Calculated properties

LiSn2I5 (C2) by DFT-r2SCAN → shortest distance from I to its first shell of neighbours 2.893 Å, longest distance from I to its first shell of neighbours 3.454 Å